formula	case	method	min ∠C-Fe-H [degrees]	maximum C–Fe–H valence angle [degrees]	∠Cp–Fe–H [degrees]
gaseous FeCpH(CO)2⁻	doublet, anion of: dicarbonyl(cyclopentadienyl)hydridoiron	ωB97X-D3(BJ)	84	85	123